When MgHf2C (R-3m, #166) is calculated with r2SCAN meta-GGA, the a-axis length is 3.275 Å and the cell length c is 23.29 Å.
We ran r2SCAN meta-GGA on In6AsSb5 (P1, #1) and found that its a-axis length is 4.580 Å, its lattice parameter b is 9.175 Å and its cell length c is 10.27 Å.
We ran r2SCAN meta-GGA on Cd substituting for In (site 1 of 5) in In5Ga2P6As (Cm) (20% Cd) and found that its a-axis length is 13.55 Å, its lattice parameter b is 4.070 Å, its cell length c is 12.44 Å, its ⟨d_NN⟩ (dopant site, 4-fold coordination) is 2.576 Å and its atomic volume change ΔΩ/Ω_0 is -0.417 %.
When the Se_S defect (site 2 of 3) in In2S3 (Pbam, #55) (1 in 24) is calculated with r2SCAN+D3(BJ), the a-axis length is 9.585 Å, the lattice parameter b is 13.22 Å, the cell length c is 3.803 Å, the ⟨d_NN⟩ (dopant site, 3-fold coordination) is 2.640 Å and the atomic volume change ΔΩ/Ω_0 is 0.660 %.
We ran r2SCAN meta-GGA on As substituting for Se (site 1 of 3) in Hg2Zn6S5Se3 (R3m) (1 in 9) and found that its a-axis length is 3.943 Å, its cell length c is 79.17 Å, its ⟨d_NN⟩ (dopant site, 4-fold coordination) is 2.382 Å and its atomic volume change ΔΩ/Ω_0 is -0.082 %.
When Ba4PdAg3 (Pmm2, #25) is calculated with r2SCAN meta-GGA, the a-axis length is 4.615 Å, the lattice parameter b is 4.888 Å and the cell length c is 12.36 Å.
We ran r2SCAN meta-GGA on HfPt4In (P21/m, #11) and found that its a-axis length is 3.987 Å, its lattice parameter b is 5.593 Å and its cell length c is 9.677 Å.
We ran r2SCAN meta-GGA on YNi2Zn3 (P6/mmm, #191) and found that its a-axis length is 5.088 Å and its cell length c is 4.024 Å.
We ran HSE06 hybrid DFT on the Sn_Al defect in monoclinic AlNbO4 (1 in 6) and found that its a-axis length is 12.25 Å, its lattice parameter b is 3.796 Å, its cell length c is 6.528 Å, its ⟨d_NN⟩ (dopant site, 6-fold coordination) is 2.034 Å and its atomic volume change ΔΩ/Ω_0 is 3.312 %.
We ran r2SCAN meta-GGA on the Ti_Ni defect in L12 MnNi3 (Pm-3m, #221) (1 in 24) (remark: doubtful) and found that its a-axis length is 3.565 Å, its ⟨d_NN⟩ (dopant site, 12-fold coordination) is 2.561 Å and its atomic volume change ΔΩ/Ω_0 is 1.441 %.
When the Au_Pt defect (12-fold site) in Ti5Pt3 (P-4m2, #115) (1 in 12) is calculated with r2SCAN meta-GGA, the a-axis length is 4.969 Å, the cell length c is 5.072 Å, the ⟨d_NN⟩ (dopant site, 12-fold coordination) is 2.829 Å and the atomic volume change ΔΩ/Ω_0 is 0.479 %.
When the Pb_Al defect (site 2 of 3) in Al3B2P5 (R3m, #160) (1 in 9) is calculated with r2SCAN meta-GGA, the a-axis length is 3.615 Å, the cell length c is 45.87 Å, the ⟨d_NN⟩ (dopant site, 4-fold coordination) is 2.547 Å and the atomic volume change ΔΩ/Ω_0 is 2.073 %.
When H substituting for O (site 1 of 3) in SO3 (P21/c) (1 in 24) is calculated with r2SCAN+D3(BJ), the a-axis length is 6.284 Å, the lattice parameter b is 4.072 Å, the cell length c is 8.871 Å, the ⟨d_NN⟩ (dopant site, 2-fold coordination) is 1.801 Å and the atomic volume change ΔΩ/Ω_0 is 2.703 %.
We ran r2SCAN meta-GGA on the Si_Al defect in RuFeAl2 (Fm-3m, #225) (1 in 16) (remark: doubtful: the cells may differ in a second way, such as a distortion that only some of them made, so their differences needn't come from the stated change) and found that its a-axis length is 5.880 Å, its ⟨d_NN⟩ (dopant site, 8-fold coordination) is 2.453 Å and its atomic volume change ΔΩ/Ω_0 is 0.478 %.
We ran r2SCAN meta-GGA on Ga substituting for Pt (next to 8 Al and 4 Pt) in MnPt3Al2 (P4/mmm) (1 in 12) and found that its a-axis length is 2.868 Å, its cell length c is 10.63 Å, its ⟨d_NN⟩ (dopant site, 12-fold coordination) is 2.765 Å and its atomic volume change ΔΩ/Ω_0 is 0.662 %.
We ran HSE06 hybrid DFT on V substituting for Ca in CaAl2O4 (P21/m) (1 in 4) and found that its a-axis length is 5.543 Å, its lattice parameter b is 3.747 Å, its cell length c is 7.064 Å, its ⟨d_NN⟩ (dopant site, 7-fold coordination) is 2.357 Å and its atomic volume change ΔΩ/Ω_0 is -1.007 %.
When Fe4Pt5Ni4 (I4/m) is calculated with DFT (PBEsol), the a-axis length is 9.462 Å, the cell length c is 3.689 Å, the density ρ is 14.41 g/cm^3, the average nearest-neighbor distance is 2.514 Å and the minimum interatomic distance is 2.493 Å.
We ran r2SCAN+rVV10 on the In_Sn defect (6-fold site) in Sn3F8 (P21/c, #14) (1 in 12) and found that its a-axis length is 5.033 Å, its lattice parameter b is 5.279 Å, its cell length c is 13.24 Å, its ⟨d_NN⟩ (dopant site, 6-fold coordination) is 2.086 Å and its atomic volume change ΔΩ/Ω_0 is -1.433 %.
We ran r2SCAN meta-GGA on the Cd_Cu defect in Ca3Mg2Cu2As4 (P-3m1, #164) (1 in 6) and found that its a-axis length is 4.264 Å, its cell length c is 15.18 Å, its ⟨d_NN⟩ (dopant site, 3-fold coordination) is 2.607 Å and its atomic volume change ΔΩ/Ω_0 is 2.137 %.
We ran r2SCAN meta-GGA on the Ag_Pd defect (14-fold site) in Pd3Si (I-4, #82) (8.33% Ag) and found that its a-axis length is 9.801 Å, its cell length c is 4.835 Å, its ⟨d_NN⟩ (dopant site, 14-fold coordination) is 2.848 Å and its atomic volume change ΔΩ/Ω_0 is 1.406 %.
When the Al_Si defect in TiTa2Si2 (P4/mbm, #127) (1 in 12) is calculated with r2SCAN meta-GGA, the a-axis length is 6.649 Å, the cell length c is 3.492 Å, the ⟨d_NN⟩ (dopant site, 9-fold coordination) is 2.633 Å and the atomic volume change ΔΩ/Ω_0 is 0.640 %.
When MgWPd6 (P4/mmm, #123) is calculated with r2SCAN meta-GGA, the a-axis length is 3.907 Å and the cell length c is 7.857 Å.
We ran DFT (PBEsol) on the Pb_Sb defect in USbBi (P4/nmm, #129) (1 in 8) and found that its a-axis length is 4.364 Å, its cell length c is 8.619 Å, its ⟨d_NN⟩ (dopant site, 5-fold coordination) is 3.121 Å and its atomic volume change ΔΩ/Ω_0 is 0.319 %.
We ran DFT (PBEsol) on Fe2Si (P-3m1, #164) and found that its a-axis length is 3.883 Å and its cell length c is 4.776 Å. Experimentally, it has a = 4.05, c = 5.09 Å (hexagonal).